## Al(CH3)I2 adsorbed on Mo(111)
optB88-vdW//rev-vdW-DF2 results
remark: the same calculation in rev-vdW-DF2 missed its lab check on binding energies
harmonic free energy of adsorption at 10 Pa (200 °C): -2.50 eV
harmonic free energy of adsorption at 10 Pa (300 °C): -2.21 eV
harmonic free energy of adsorption at 10 Pa (400 °C): -1.93 eV

## amorphous gallium zinc oxide with an atomic Ga:Zn ratio of 2:1, O atom (bonded to 3 Ga; to 4 Ga without the defect; 3.75 Å from the defect) at an O vacancy holding two H (charge 0; as two H on metals; the missing O was bonded to 3 Ga; nearest metals Ga at 1.6 Å, Ga at 2.2 Å, Ga at 3.1 Å, Zn at 3.2 Å and Ga at 3.3 Å)
r2SCAN meta-GGA results
remark: such values missed their lab check; a learned potential made the glass
quadrupole coupling C_Q of ¹⁷O: 4.63 MHz
field-gradient asymmetry η: 0.53

## Si3N4(0001) (β phase, NH2: 6.0 nm⁻², NH: 6.0 nm⁻²), surface N atom (bonded to H and Si, and to Si of the adsorbate; donating an H bond to N; level with the adsorbate-free surface's top heavy atom) beside the adsorbed product of the step N-H* + SiH2I2 → N-SiH2I* + HI, adsorbate coverage of 0.67 per nm²
PBEsol ΔSCF on r2SCAN+rVV10 geometries results
remark: its lab check passed, but had no case like this; the product may have lower forms
core-level N 1s binding energy (from the vacuum level of the adsorbate-free surface, calibrated to one measured line): 401.62 eV
core-level N 1s binding-energy shift (relative to the substrate's own line): 1.07 eV

## gaseous SH(NEt2), name: (diethylamido)hydridosulfur
ωB97M-V//ωB97X-D3(BJ) results
N 2p share of the orbital emptied by vertical ionization: 66 %
H 1s share of the orbital emptied by vertical ionization: 21 %
C 2p share of the orbital emptied by vertical ionization: 6 %
root-mean-square radius of the orbital emptied by vertical ionization: 1.6 Å

## wurtzite ZnO, H(O) defect, defects of charge +1 at 1×10²⁰ cm⁻³, no scattering by free electrons or holes, mean over crystal directions
r2SCAN + T-matrix and Boltzmann transport results
remark: this method missed its lab check on dopants that give free carriers; the defect's scattering is probably a little low; rough, as an atom is too loosely held to be harmonic
lattice thermal conductivity at 300 K (with only the defect's force-constant change): 26.4 W/(m K)

## PtSi [No. 62], [010](001) slip, spacing of the two atomic layers either side of the cut: 0.98 Å, lattice constants in the order b < a < c
PBEsol on r2SCAN geometries results
remark: not checked against measurements
unstable stacking fault energy (relaxed only along the normal): 1603 mJ/m²

## bare RuAl(110), C atom (bonded to 2 F, and to 2 Ru of the surface) of intact adsorbed CF2, coverage 1.00 per nm²
PBEsol ΔSCF on r2SCAN+rVV10 geometries results
remark: not checked against measurements; at best metastable, as a reacted form is lower
core-level C 1s binding-energy shift (relative to C bonded to 2 F in gaseous CF2, after adding the adsorbate-free surface's work function): -6.40 eV

## ZrHfO4 [No. 2], Na(i) defect, alloy with an ordered atomic arrangement
DD-RSH-CAM results
remark: this charge state isn't settled
distance from the Na atom to its nearest neighbour, O (charge -1): 2.06 Å

## crystalline Ga2O3 [C2/m], etch reaction 1/2 Ga2O3(s) + 3 HCl(g) + pyridine(g) → GaCl3(py)(g) + 1.5 H2O(g) (py = pyridine)
r2SCAN+rVV10 results
overall reaction energy per atom removed: -1.53 eV

## hafnon (HfSiO4), H(i) defect, total magnetization (μB): 0 for q = +1, 1 for q = 0
r2SCAN meta-GGA results
remark: one charge is never the lowest (negative U); one vibration describes it poorly; such values missed their lab check
Huang Rhys factor (charge +1, from the geometry of charge 0): 46
effective phonon energy (charge +1, along the +1/0 configuration coordinate): 94 meV
effective phonon energy (charge 0, along the +1/0 configuration coordinate): 43 meV

## Al [Fm-3m], Cr on Al's site at the coherent twin boundary on (111)
RPBE on r2SCAN geometries results
remark: not checked against measurements; the reference site may not be converged
segregation energy (on the site nearest the fault plane, negative if bound): 0.031 eV
segregation energy (on the lowest site near the fault, negative if bound): 0.022 eV

## amorphous SiOₓ with x = 1.5 (modelled as Si44O66), one H2 molecule, at one cell's bottleneck, in a ring of 8 Si and 7 O atoms, centred 1.86 Å from the nearest atom of the undisturbed glass, closest contact H to O 2.23 Å
r2SCAN+rVV10 results
remark: not checked against measurements; the glass is a bond-switching model
barrier to permeation (highest point of the easiest path through the glass, relative to the free gas): 0.66 eV
barrier to diffusion (highest point of the easiest path through the glass, relative to the lowest site): 0.81 eV
zero-point correction to the barrier to permeation: 0.13 eV